First-principles data

- a-Si₃N₄ surface bearing 4.3 NH₂ groups and 4.3 NH groups per nm², reaction [C5HF6O2]* + Mo(CO)6 → [C5HF6O2]Mo(CO)5* + CO at a full inhibitor layer of hexafluoroacetylacetone (enol) (bound by Hhfac + NH2* → C5HO2F6* + NH3; 1.7 per nm²), at a gas pressure of 10 Pa, in a 1.16 nm² simulation cell: transition-state theory on HSE06-D3(BJ)//r2SCAN+rVV10 (remark: not checked against measurements; its edge-sharing tetrahedra may be unusually reactive; one patch of a glass that a learned potential made; the slab has a lower form; with estimated vibrations) log10 of the net rate per site in s⁻¹ at 150 °C, ignoring competing reactions -17.0, log10 of the net rate per site in s⁻¹ at 250 °C, ignoring competing reactions -13.8, log10 of the net rate per site in s⁻¹ at 350 °C, ignoring competing reactions -11.6
- Mo(110) (clean surface), reaction Ru(tmm)(CO)3 → Ru(tmm)(CO)2* + CO* (Ru(tmm)(CO)3 = tricarbonyl(trimethylenemethane)ruthenium) at a full inhibitor layer of butylphosphonic acid (bound by BuPO3H2 → PC4H10O3* + ½ H2; 5.9 per nm²), at a gas pressure of 10 Pa, in a 1.54 nm² simulation cell: transition-state theory on optB88-vdW//r2SCAN+rVV10 (remark: not checked against measurements; a surface atom is drawn up, over an unknown barrier; from a constrained structure, not a true saddle; its electronic state is in doubt; the final products' energy is unknown; the inhibitors move aside, over an unknown barrier; with estimated vibrations) log10 of the net rate per site in s⁻¹ at 150 °C, ignoring competing reactions -118.0, log10 of the net rate per site in s⁻¹ at 250 °C, ignoring competing reactions -96.0, log10 of the net rate per site in s⁻¹ at 350 °C, ignoring competing reactions -81.0
- a-SiO₂ slab with 4.1 surface OH per nm², reaction C3H9OSi* + H* → C3H10OSi at a full inhibitor layer of (diethylamino)trimethylsilane (bound by SiMe3(NEt2) + H* → SiC3H9* + C4H11N; 2.8 per nm²), surface cell area 1.45 nm²: transition-state theory on ωB97M-V//r2SCAN+rVV10 (remark: r2SCAN+rVV10 missed its lab check on layers' densities and losses; a lower path may exist; an unconfirmed saddle; one patch of a glass that a learned potential made; the loss may only thin the layer; the slab has a lower form; with estimated vibrations) log10 of the net rate per site in s⁻¹ at 150 °C, ignoring competing reactions -5.7, log10 of the net rate per site in s⁻¹ at 250 °C, ignoring competing reactions -1.7, log10 of the net rate per site in s⁻¹ at 350 °C, ignoring competing reactions 0.8, log10 of the net rate per site in s⁻¹ at 450 °C, ignoring competing reactions 2.6
- a-HfO₂ slab with 6.7 surface OH per nm², reaction Hf(NEtMe)4 → HfC12H32N4(H)* (in which the surface's O-H bond parts, with what it took from the surface in brackets; Hf(NEtMe)4 = tetrakis(ethylmethylamido)hafnium) at a full inhibitor layer of aniline (bound by aniline + OH* → C6H6N* + H2O; 4.2 per nm²), less one molecule per cell,, at a gas pressure of 10 Pa, in a 1.19 nm² simulation cell: transition-state theory on HSE06-D3(BJ)//r2SCAN+rVV10 (remark: not checked against measurements; crowded by its periodic images; one patch of a glass that a learned potential made; the product can fall back, so it assumes a further step that takes 1 s; with estimated vibrations) log10 of the net rate per site in s⁻¹ at 150 °C, ignoring competing reactions -6.6, log10 of the net rate per site in s⁻¹ at 250 °C, ignoring competing reactions -9.2, log10 of the net rate per site in s⁻¹ at 350 °C, ignoring competing reactions -11.0
- bare Ru(0001), reaction AlMe2(OiPr) → AlMe(OiPr)* + Me* (AlMe2(OiPr) = isopropoxodimethylaluminium) at a full inhibitor layer of bis(dimethylamino)dimethylsilane (bound by SiMe2(NMe2)2 → SiC6H17N2* + ½ H2; 1.9 per nm²), less one molecule per cell,, 1.57 nm² cell, gas at 10 Pa: transition-state theory on rev-vdW-DF2//r2SCAN+rVV10 (remark: not checked against measurements; from a constrained structure, not a true saddle; the product can fall back, so it assumes a further step that takes 1 s; with estimated vibrations) log10 of the net rate per site in s⁻¹ at 150 °C, ignoring competing reactions 0.4, log10 of the net rate per site in s⁻¹ at 250 °C, ignoring competing reactions 0.3, log10 of the net rate per site in s⁻¹ at 350 °C, ignoring competing reactions 0.1
- amorphous Al2O3 with 7.2 OH per nm², reaction C6H5S* + H* → PhSH at a full inhibitor layer of benzenethiol (bound by PhSH + OH* → C6H5S* + H2O; 2.7 per nm²), 1.11 nm² cell: transition-state theory on HSE06-D3(BJ)//r2SCAN+rVV10 (remark: r2SCAN+rVV10 missed its lab check on layers' densities and losses; one patch of a glass that a learned potential made; other bonds change too; the loss may only thin the layer; the reference surface relaxed to a lower form; the slab has a lower form) log10 of the net rate per site in s⁻¹ at 150 °C, ignoring competing reactions 7.9, log10 of the net rate per site in s⁻¹ at 250 °C, ignoring competing reactions 9.7, log10 of the net rate per site in s⁻¹ at 350 °C, ignoring competing reactions 10.7, log10 of the net rate per site in s⁻¹ at 450 °C, ignoring competing reactions 11.2
- clean TiN(100) surface, reaction MoOF4 → MoOF3* + F*, at a gas pressure of 10 Pa, in a 1.16 nm² simulation cell: transition-state theory on rev-vdW-DF2//r2SCAN+rVV10 (remark: this method missed its lab check on sticking probabilities; the product can fall back, so it assumes a further step that takes 1 s) log10 of the net rate per site in s⁻¹ at 150 °C, ignoring competing reactions 1.6, log10 of the net rate per site in s⁻¹ at 250 °C, ignoring competing reactions 3.2, log10 of the net rate per site in s⁻¹ at 350 °C, ignoring competing reactions 2.8, log10 of the net rate per site in s⁻¹ at 450 °C, ignoring competing reactions 2.4
- bare W(110), reaction Ru(EtCp)2 → C14H17Ru* + H* (by C-H scission; Ru(EtCp)2 = bis(ethylcyclopentadienyl)ruthenium) at a full inhibitor layer of trimethoxy(propyl)silane (bound by Si(nPr)(OMe)3 → SiC5H13O2* + CH2O* + ½ H2; 2.0 per nm²), 1.48 nm² cell, gas at 10 Pa: transition-state theory on optB88-vdW//r2SCAN+rVV10 (remark: not checked against measurements; assumes that the H is carried off; the inhibitors move aside, over an unknown barrier; with estimated vibrations) log10 of the net rate per site in s⁻¹ at 150 °C, ignoring competing reactions -2.0, log10 of the net rate per site in s⁻¹ at 250 °C, ignoring competing reactions -1.8, log10 of the net rate per site in s⁻¹ at 350 °C, ignoring competing reactions -1.7
- Cu(111) (clean surface), reaction [C6H6N]* + HfCp(NMe2)3 → NMe2* + [C6H6N]Hf(C5H5)(NMe2)2 (HfCp(NMe2)3 = (cyclopentadienyl)tris(dimethylamido)hafnium) at a full inhibitor layer of aniline (bound by aniline → C6H6N* + ½ H2; 5.4 per nm²), less one molecule per cell,, at a gas pressure of 10 Pa, in a 1.48 nm² simulation cell: transition-state theory on r2SCAN+rVV10 (remark: not checked against measurements; a higher saddle may lie on the way; a surface atom is drawn up, over an unknown barrier; an inhibitor lifts off the surface, over an unknown barrier; from a constrained structure, not a true saddle; the true top may be higher; with estimated vibrations) log10 of the net rate per site in s⁻¹ at 150 °C, ignoring competing reactions -29.5, log10 of the net rate per site in s⁻¹ at 250 °C, ignoring competing reactions -24.3, log10 of the net rate per site in s⁻¹ at 350 °C, ignoring competing reactions -20.8